crystal  space group  functional  shear modulus [GPa]  Young's modulus [GPa]
Zr6FeAl2  No. 189  r2SCAN+rVV10  53  136